Relaxed structures from a DFT study of these cases:
- the reaction La(CH3COO)2* + Cl* + CH3COOH(g) → La(CH3COO)3* + HCl(g) at a top La atom (originally bonded to 8 Cl) on LaCl3(10-10)
- the reaction La(CH3COO)3* → La vacancy + La(CH3COO)3(g) at a top La atom (originally bonded to 8 Cl) on LaCl3(10-10)
- the reaction La* + 3 Cl* → La vacancy + LaCl3(g) at a top La atom (originally bonded to 8 Cl) on LaCl3(10-10)
- the reaction La* + 3 Cl* + 3 CH3COOH(g) → La vacancy + La(CH3COO)3(g) + 3 HCl(g) at a top La atom (originally bonded to 8 Cl) on LaCl3(10-10)
- the etch reaction LaCl3(s) + 3 CH3COOH(g) → La(CH3COO)3(g) + 3 HCl(g) of bulk LaCl3 (P63/m)
- a top La atom (originally bonded to 8 Cl) carrying 2 CH3COO (the surface has 2 Cl fewer) on LaCl3(10-10)
- a top La atom (originally bonded to 8 Cl) carrying 3 CH3COO (the surface has 3 Cl fewer) on LaCl3(10-10)

They can include metastable forms and reference structures, such as a clean host or a free molecule. Learned potentials proposed many of the starting structures, and made any amorphous part.

A slab (C6Cl69H9La24O6), relaxed in r2SCAN+rVV10 with the first 24 atoms held:
114
Lattice="14.9225 0 0 7.4612 13.1115 0 0 0 32.5" pbc="T T F"
Cl 4.605 1.092 6.001
Cl 12.065 1.092 6
Cl 4.604 5.463 6
Cl 12.065 5.463 6
Cl 12.065 9.834 6
Cl 19.526 9.833 6.001
Cl 1.692 1.092 7.381
Cl 9.152 1.092 7.381
Cl 9.153 5.463 7.381
Cl 16.614 5.463 7.381
Cl 9.153 9.833 7.381
Cl 16.614 9.833 7.381
La 3.735 3.277 7.649
La 11.196 3.277 7.649
La 11.196 7.648 7.649
La 18.657 7.647 7.649
La 11.196 12.018 7.649
La 18.657 12.018 7.649
Cl 6.613 3.278 7.957
Cl 14.074 3.277 7.956
Cl 6.613 7.648 7.957
Cl 14.074 7.648 7.956
Cl 14.074 12.018 7.957
Cl 21.535 12.018 7.956
Cl 4.501 1.091 9.484
Cl 11.956 1.091 9.481
Cl 4.498 5.458 9.486
Cl 11.956 5.468 9.484
Cl 11.96 9.837 9.483
Cl 19.418 9.83 9.483
La 7.434 1.087 9.769
La 14.885 1.093 9.779
La 7.43 5.463 9.763
La 14.885 5.46 9.767
La 7.426 9.838 9.771
La 14.894 9.836 9.768
Cl 1.93 3.272 9.974
Cl 9.4 3.274 9.971
Cl 16.857 7.645 9.975
Cl 9.396 7.655 9.968
Cl 9.392 12.027 9.977
Cl 16.863 12.015 9.967
Cl 6.303 3.263 11.38
Cl 13.718 3.281 11.379
Cl 6.288 7.642 11.374
Cl 13.75 7.665 11.377
Cl 13.76 12.017 11.386
Cl 21.186 12.019 11.386
Cl 1.109 1.105 12.502
Cl 8.657 1.06 12.479
Cl 16.062 5.436 12.468
Cl 8.639 5.475 12.452
Cl 16.109 9.844 12.482
Cl 8.61 9.858 12.471
Cl 12.971 5.505 13.835
Cl 20.431 9.792 13.85
Cl 5.52 1.082 13.874
Cl 12.956 1.098 13.871
Cl 5.545 5.432 13.853
Cl 12.98 9.859 13.877
La 7.526 3.268 14.066
La 14.844 3.302 14.116
La 7.503 7.642 14.069
La 14.948 7.658 14.069
La 7.413 12.015 14.113
La 14.956 12.018 14.105
Cl 10.44 3.325 14.28
Cl 17.875 7.57 14.328
Cl 10.412 7.688 14.335
Cl 2.909 3.243 14.36
Cl 10.362 12.052 14.364
Cl 17.829 11.981 14.553
Cl 8.28 1.131 15.911
Cl 0.752 1.152 15.949
Cl 8.338 5.438 15.906
Cl 15.752 5.44 15.872
Cl 8.262 9.85 15.886
Cl 15.755 9.785 15.918
La 3.738 5.399 16.149
La 3.696 1.081 16.167
La 11.215 1.209 16.199
O 13.164 3.492 16.224
La 11.232 5.479 16.181
La 18.67 9.68 16.21
La 11.15 9.849 16.175
Cl 5.764 3.259 16.454
Cl 5.793 7.562 16.47
Cl 13.229 7.664 16.465
Cl 20.577 11.95 16.497
Cl 13.218 12.027 16.496
O 10.428 3.284 17.338
C 13.414 3.024 17.416
O 12.916 1.938 17.782
Cl 10.266 7.778 17.801
Cl 10.281 12.053 17.843
Cl 2.909 3.237 17.891
Cl 17.778 7.436 17.862
O 17.943 10.908 18.023
O 10.386 0.012 18.063
H 15.324 3.503 18.154
H 14.201 4.857 18.207
C 14.286 3.783 18.354
C 10.728 3.771 18.494
C 17.563 11.997 18.546
O 11.386 4.838 18.552
H 14.051 3.506 19.378
H 15.669 11.799 19.421
H 9.279 2.687 19.605
C 10.3 3.048 19.724
H 10.944 2.171 19.831
C 16.7 11.923 19.766
H 16.759 12.84 20.346
H 16.953 11.053 20.367
H 10.399 3.684 20.598

A slab (C6Cl69H9La24O6), relaxed in r2SCAN+rVV10 with the first 24 atoms held:
114
Lattice="14.9225 0 0 7.4612 13.1115 0 0 0 32.5" pbc="T T F"
Cl 4.605 1.092 6.001
Cl 12.065 1.092 6
Cl 4.604 5.463 6
Cl 12.065 5.463 6
Cl 12.065 9.834 6
Cl 19.526 9.833 6.001
Cl 1.692 1.092 7.381
Cl 9.152 1.092 7.381
Cl 9.153 5.463 7.381
Cl 16.614 5.463 7.381
Cl 9.153 9.833 7.381
Cl 16.614 9.833 7.381
La 3.735 3.277 7.649
La 11.196 3.277 7.649
La 11.196 7.648 7.649
La 18.657 7.647 7.649
La 11.196 12.018 7.649
La 18.657 12.018 7.649
Cl 6.613 3.278 7.957
Cl 14.074 3.277 7.956
Cl 6.613 7.648 7.957
Cl 14.074 7.648 7.956
Cl 14.074 12.018 7.957
Cl 21.535 12.018 7.956
Cl 4.503 1.094 9.486
Cl 11.955 1.09 9.484
Cl 4.499 5.459 9.485
Cl 11.955 5.468 9.479
Cl 11.962 9.836 9.488
Cl 19.417 9.827 9.479
La 7.437 1.091 9.768
La 14.883 1.098 9.766
La 7.429 5.465 9.764
La 14.883 5.464 9.777
La 7.429 9.83 9.76
La 14.89 9.829 9.777
Cl 1.928 3.28 9.973
Cl 9.401 3.279 9.973
Cl 16.853 7.642 9.982
Cl 9.398 7.651 9.966
Cl 9.394 12.024 9.969
Cl 16.86 12.012 9.971
Cl 6.31 3.271 11.385
Cl 13.71 3.298 11.377
Cl 6.282 7.644 11.376
Cl 13.734 7.644 11.403
Cl 13.765 12.028 11.385
Cl 21.197 11.998 11.356
Cl 1.13 1.106 12.463
Cl 8.675 1.082 12.488
Cl 16.027 5.434 12.501
Cl 8.631 5.495 12.463
Cl 8.621 9.837 12.461
Cl 16.095 9.825 12.492
Cl 12.942 1.062 13.73
Cl 20.417 9.803 13.844
Cl 5.551 1.103 13.87
Cl 5.521 5.437 13.868
Cl 12.984 9.875 13.86
Cl 12.966 5.474 14.023
La 7.532 3.293 14.073
La 14.833 3.253 14.11
La 7.482 7.649 14.079
La 14.901 7.636 14.119
La 7.442 12.009 14.058
La 14.966 12.022 14.088
Cl 10.422 3.413 14.348
Cl 10.402 12.06 14.316
Cl 2.91 3.253 14.351
Cl 17.835 7.555 14.353
Cl 10.385 7.7 14.408
Cl 17.843 11.995 14.524
Cl 0.812 1.071 15.879
Cl 8.337 1.143 15.927
Cl 15.717 5.373 15.941
Cl 8.249 5.458 15.934
Cl 15.765 9.815 15.914
Cl 8.25 9.891 15.873
La 3.711 1.097 16.144
La 11.273 1.238 16.076
O 13.245 2.915 16.189
La 3.7 5.399 16.17
La 18.664 9.692 16.192
La 11.16 9.923 16.164
La 11.125 5.651 16.441
Cl 5.754 3.254 16.479
Cl 5.764 7.593 16.474
Cl 13.199 7.803 16.511
Cl 20.607 12.033 16.46
Cl 13.243 12.064 16.487
C 13.414 3.51 17.332
O 10.626 3.152 17.404
O 13.04 4.682 17.521
Cl 10.298 12.105 17.847
Cl 2.854 3.22 17.882
Cl 17.757 7.476 17.86
Cl 10.251 7.988 17.927
O 17.978 11.001 17.971
O 10.589 0.107 18.051
H 15.163 2.869 18.306
H 13.872 1.687 18.374
C 14.081 2.756 18.433
C 10.029 3.699 18.413
C 17.645 12.105 18.487
O 10.121 4.93 18.584
H 8.34 2.493 18.76
C 9.212 2.844 19.321
H 15.749 12.511 19.301
H 13.804 3.17 19.4
H 9.779 1.959 19.605
C 16.697 12.091 19.646
H 16.533 11.08 20.007
H 8.888 3.411 20.189
H 17.066 12.733 20.446

A slab (C6Cl69H9La24O6), relaxed in r2SCAN+rVV10 with the first 24 atoms held:
114
Lattice="14.9225 0 0 7.4612 13.1115 0 0 0 32.5" pbc="T T F"
Cl 4.605 1.092 6.001
Cl 12.065 1.092 6
Cl 4.604 5.463 6
Cl 12.065 5.463 6
Cl 12.065 9.834 6
Cl 19.526 9.833 6.001
Cl 1.692 1.092 7.381
Cl 9.152 1.092 7.381
Cl 9.153 5.463 7.381
Cl 16.614 5.463 7.381
Cl 9.153 9.833 7.381
Cl 16.614 9.833 7.381
La 3.735 3.277 7.649
La 11.196 3.277 7.649
La 11.196 7.648 7.649
La 18.657 7.647 7.649
La 11.196 12.018 7.649
La 18.657 12.018 7.649
Cl 6.613 3.278 7.957
Cl 14.074 3.277 7.956
Cl 6.613 7.648 7.957
Cl 14.074 7.648 7.956
Cl 14.074 12.018 7.957
Cl 21.535 12.018 7.956
Cl 4.501 1.091 9.484
Cl 11.956 1.091 9.481
Cl 4.498 5.458 9.486
Cl 11.956 5.468 9.484
Cl 11.96 9.837 9.483
Cl 19.418 9.83 9.483
La 7.434 1.087 9.769
La 14.884 1.093 9.778
La 7.429 5.463 9.763
La 14.885 5.46 9.767
La 7.426 9.837 9.77
La 14.894 9.836 9.769
Cl 1.93 3.272 9.974
Cl 9.4 3.274 9.971
Cl 16.857 7.645 9.975
Cl 9.396 7.655 9.968
Cl 9.392 12.026 9.977
Cl 16.863 12.015 9.967
Cl 6.303 3.263 11.38
Cl 13.718 3.281 11.378
Cl 6.288 7.643 11.375
Cl 13.75 7.665 11.378
Cl 13.76 12.017 11.387
Cl 21.186 12.019 11.386
Cl 1.109 1.105 12.501
Cl 8.656 1.061 12.48
Cl 16.061 5.436 12.467
Cl 8.637 5.476 12.452
Cl 16.108 9.844 12.483
Cl 8.609 9.857 12.471
Cl 12.971 5.504 13.833
Cl 5.52 1.084 13.874
Cl 12.955 1.098 13.868
Cl 5.544 5.432 13.853
Cl 20.431 9.792 13.85
Cl 12.981 9.858 13.878
La 7.524 3.268 14.067
La 14.844 3.301 14.114
La 7.503 7.642 14.069
La 14.949 7.659 14.069
La 7.413 12.015 14.112
La 14.956 12.019 14.108
Cl 10.439 3.328 14.275
Cl 17.874 7.568 14.325
Cl 10.412 7.689 14.335
Cl 2.908 3.242 14.36
Cl 10.361 12.051 14.363
Cl 17.83 11.981 14.544
Cl 8.28 1.131 15.914
Cl 0.749 1.151 15.948
Cl 8.338 5.439 15.906
Cl 15.749 5.438 15.871
Cl 8.262 9.85 15.887
Cl 15.758 9.787 15.924
La 3.735 5.398 16.148
La 3.695 1.079 16.167
La 11.209 1.211 16.191
O 13.157 3.488 16.222
La 11.234 5.478 16.178
La 18.666 9.68 16.205
La 11.152 9.849 16.176
Cl 5.763 3.26 16.455
Cl 5.788 7.563 16.47
Cl 13.23 7.664 16.464
Cl 20.574 11.95 16.496
Cl 13.213 12.028 16.492
O 10.419 3.284 17.335
C 13.407 3.019 17.415
O 12.906 1.935 17.781
Cl 10.267 7.775 17.801
Cl 10.278 12.053 17.842
Cl 2.907 3.237 17.891
Cl 17.772 7.436 17.857
O 18.012 10.894 18.067
O 17.901 13.109 18.066
H 15.32 3.488 18.15
H 14.206 4.85 18.202
C 14.283 3.775 18.35
C 10.713 3.776 18.49
O 11.389 4.832 18.548
C 17.812 11.997 18.651
H 14.047 3.502 19.375
H 10.636 2.072 19.727
H 9.142 2.987 19.66
C 10.228 3.084 19.716
C 17.467 11.985 20.109
H 16.644 12.674 20.296
H 17.216 10.983 20.444
H 10.519 3.628 20.609
H 18.333 12.346 20.668

A slab (C6Cl69H9La24O6), relaxed in r2SCAN+rVV10 with the first 24 atoms held:
114
Lattice="14.9225 0 0 7.4612 13.1115 0 0 0 32.5" pbc="T T F"
Cl 4.605 1.092 6.001
Cl 12.065 1.092 6
Cl 4.604 5.463 6
Cl 12.065 5.463 6
Cl 12.065 9.834 6
Cl 19.526 9.833 6.001
Cl 1.692 1.092 7.381
Cl 9.152 1.092 7.381
Cl 9.153 5.463 7.381
Cl 16.614 5.463 7.381
Cl 9.153 9.833 7.381
Cl 16.614 9.833 7.381
La 3.735 3.277 7.649
La 11.196 3.277 7.649
La 11.196 7.648 7.649
La 18.657 7.647 7.649
La 11.196 12.018 7.649
La 18.657 12.018 7.649
Cl 6.613 3.278 7.957
Cl 14.074 3.277 7.956
Cl 6.613 7.648 7.957
Cl 14.074 7.648 7.956
Cl 14.074 12.018 7.957
Cl 21.535 12.018 7.956
Cl 4.503 1.093 9.484
Cl 11.952 1.091 9.477
Cl 4.504 5.455 9.488
Cl 11.954 5.471 9.481
Cl 11.956 9.842 9.481
Cl 19.419 9.826 9.487
La 7.44 1.093 9.768
La 14.878 1.088 9.783
La 7.438 5.46 9.775
La 14.884 5.458 9.758
La 7.42 9.84 9.785
La 14.893 9.838 9.751
Cl 1.925 3.266 9.974
Cl 9.408 3.279 9.966
Cl 16.859 7.64 9.963
Cl 9.393 7.657 9.984
Cl 9.384 12.025 9.985
Cl 16.867 12.018 9.965
Cl 13.75 7.675 11.345
Cl 6.327 3.26 11.384
Cl 13.701 3.278 11.369
Cl 6.291 7.629 11.399
Cl 13.767 12.028 11.372
Cl 21.155 12.022 11.405
Cl 16.063 5.441 12.448
Cl 16.109 9.824 12.439
Cl 1.063 1.108 12.511
Cl 8.687 1.082 12.48
Cl 8.682 5.435 12.496
Cl 8.553 9.878 12.499
Cl 12.938 5.554 13.725
Cl 5.56 5.383 13.841
Cl 12.968 9.866 13.837
Cl 5.524 1.089 13.854
Cl 12.914 1.125 13.93
La 14.959 7.67 14.027
Cl 20.439 9.783 13.953
La 7.544 3.24 14.102
La 14.809 3.339 14.102
La 7.484 7.623 14.094
La 14.967 11.998 14.07
La 7.343 12.055 14.158
Cl 2.904 3.253 14.335
Cl 17.887 7.567 14.31
Cl 10.391 7.759 14.312
Cl 17.892 11.87 14.383
Cl 10.327 12.073 14.356
Cl 10.43 3.219 14.626
Cl 8.259 0.996 15.885
Cl 0.769 1.187 15.925
Cl 8.369 5.453 15.925
Cl 15.75 5.476 15.856
Cl 15.729 9.792 15.882
Cl 8.258 9.884 15.918
La 3.703 1.1 16.142
O 13.247 3.733 16.134
La 3.723 5.39 16.128
La 11.29 5.604 16.104
La 11.156 9.904 16.157
La 11.188 0.833 16.286
La 18.64 9.64 16.259
O 20.668 12.146 16.255
Cl 13.256 7.713 16.433
Cl 5.776 3.244 16.479
Cl 5.766 7.443 16.455
Cl 13.185 12.02 16.456
C 13.37 3.125 17.268
O 12.97 1.952 17.429
C 20.92 11.517 17.366
O 20.52 10.348 17.544
Cl 10.333 7.801 17.82
Cl 10.278 12.09 17.848
Cl 2.857 3.247 17.863
O 10.875 4.284 17.928
Cl 17.732 7.454 17.863
Cl 17.814 11.824 17.925
O 10.167 2.186 17.995
H 22.24 13.04 18.109
H 15.12 3.622 18.314
H 13.927 4.91 18.331
C 10.142 3.359 18.424
C 14.047 3.829 18.396
C 21.636 12.214 18.47
H 7.308 11.497 19.031
H 8.432 4.371 19.114
H 20.868 12.612 19.141
H 13.696 3.445 19.351
C 9.216 3.735 19.535
H 8.767 2.855 19.986
H 9.745 4.335 20.275
